Calculated properties

PBEsol predicts that K2NiBr4 (space group I4/mmm, no. 139) (remark: doubtful) has an E_form of -1.24 eV/atom. PBEsol gives ordered Hf0.5Zr0.5W2MoC3 (space group Pm, no. 6) an E_form of -0.32 eV/atom.